Na2ZnV2O7 [P-421m] by r2SCAN+SOC => valence spin splitting 0.00 meV, conduction spin splitting 1 meV
orthorhombic Cs2ZnI4 (cesium zinc iodide) [Pnma] by r2SCAN+SOC => valence spin splitting 0.00 meV, valence spin splitting coefficient α 0.00 eV Å, conduction spin splitting 0.00 meV, conduction spin splitting coefficient α 0.00 eV Å
rhombohedral Sr3Ta2O8 (strontium tantalum oxide) [R-3m] by r2SCAN+SOC => valence spin splitting 0.00 meV, valence spin splitting coefficient α 0.00 eV Å, conduction spin splitting 0.00 meV, conduction spin splitting coefficient α 0.00 eV Å
rhombohedral Pb4GaSb3O13 [R3m] by r2SCAN+SOC => valence spin splitting 1 meV, conduction spin splitting 0.00 meV